r²SCAN+rVV10 gives UV2Se6 (space group C2/m) a Bader partial charge averaged over U sites of 1.94 e, a Bader partial charge averaged over V sites of 1.42 e and a Bader partial charge averaged over Se sites of -0.79 e.
DFT-r2SCAN gives monoclinic Bi₂OF₄ (space group C2/c, No. 15) a Bader partial charge averaged over Bi sites of 2.18 e, a Bader partial charge averaged over O sites of -1.23 e and a Bader partial charge averaged over F sites of -0.78 e.
DFT-r2SCAN gives tetragonal Nb₂TaZr (space group P4/mmm, No. 123) a Bader partial charge averaged over Zr sites of 0.74 e, a Bader partial charge averaged over Ta sites of -0.17 e and a Bader partial charge averaged over Nb sites of -0.28 e.
DFT-r2SCAN gives Nb3Te4 (space group C2/m) a Bader partial charge averaged over Nb sites of 1.05 e and a Bader partial charge averaged over Te sites of -0.79 e.
DFT-r2SCAN gives tetragonal Fe₂TaHf (space group P4/mmm, No. 123) a Bader partial charge averaged over Hf sites of 1.25 e, a Bader partial charge averaged over Ta sites of 0.82 e and a Bader partial charge averaged over Fe sites of -1.04 e.
DFT-r2SCAN gives orthorhombic FeHf₃B₇ (space group Cmcm, No. 63) a Bader partial charge averaged over Hf sites of 1.69 e, a Bader partial charge averaged over Fe sites of 0.39 e and a Bader partial charge averaged over B sites of -0.78 e.
DFT-r2SCAN predicts that tetragonal In₄ZnAg₃Sr₂ (space group P4̄m2, No. 115) has a Bader partial charge averaged over Sr sites of 1.41 e, a Bader partial charge averaged over Ag sites of -0.72 e, a Bader partial charge averaged over Zn sites of -0.25 e and a Bader partial charge averaged over In sites of -0.11 e.
r²SCAN+U gives Mg30NiTiO32 (space group P4/mmm) a Bader partial charge averaged over Mg sites of 1.74 e, a Bader partial charge averaged over Ni sites of 0.67 e, a Bader partial charge averaged over Ti sites of 1.97 e and a Bader partial charge averaged over O sites of -1.72 e.
DFT-r2SCAN predicts that hilgardite-type Pb₂B₅O₉Br has a Bader partial charge averaged over Pb sites of 1.46 e, a Bader partial charge averaged over B sites of 2.43 e, a Bader partial charge averaged over O sites of -1.61 e and a Bader partial charge averaged over Br sites of -0.61 e.
DFT-r2SCAN predicts that tetragonal ordered LaZn₂In₀.₅Al₁.₅ (space group P4̄m2, No. 115) has a Bader partial charge averaged over La sites of 1.42 e, a Bader partial charge averaged over Zn sites of -1.04 e, a Bader partial charge averaged over In sites of -0.34 e and a Bader partial charge averaged over Al sites of 0.55 e.
r²SCAN+rVV10 predicts that Ba2CeAcSe4 (space group P2/m) has a Bader partial charge averaged over Ba sites of 1.29 e, a Bader partial charge averaged over Ce sites of 1.63 e, a Bader partial charge averaged over Ac sites of 1.81 e and a Bader partial charge averaged over Se sites of -1.50 e.
DFT-r2SCAN gives orthorhombic GaNiHo (space group Pnma, No. 62) a Bader partial charge averaged over Ho sites of 1.50 e, a Bader partial charge averaged over Ni sites of -0.97 e and a Bader partial charge averaged over Ga sites of -0.53 e.